Calculated properties

HfZrTiAl in No. 119 by r²SCAN => absolute local spin moment on Ti including SOC 0.34 μ_B
LiPuVF6 in No. 163 by r2SCAN+U => absolute local spin moment on Pu including SOC 4.29 μ_B, absolute local spin moment on V including SOC 2.25 μ_B
Ta2Cr3Mn in No. 166 by r²SCAN => absolute local spin moment on Mn including SOC 2.30 μ_B
Tl2Y2PaSe6 in No. 12 by r2SCAN+rVV10 => absolute local spin moment on Pa including SOC 0.88 μ_B, net spin magnetisation including spin-orbit coupling 0.93 μB per formula unit